r²SCAN with spin–orbit coupling gives RbVO$_{8}$P$_{2}$ (No. 14) a valence spin splitting of 0.00 meV, a valence spin splitting coefficient α of 0.00 eV Å, a conduction spin splitting of 0.00 meV and a conduction spin splitting coefficient α of 0.00 eV Å.

r²SCAN shifted to the HSE06 gap gives RhScF$_{6}$ (No. 148) an onset of direct absorption at 1 per μm of 4.39 eV, a computed onset above band gap of 0.07 eV, an onset of direct absorption at 10 per μm of 6.79 eV, a direct absorption at 589 nm of 0.00 per μm and an efficiency of an ideal solar cell 0.5 μm thick by direct absorption of 0.0 %.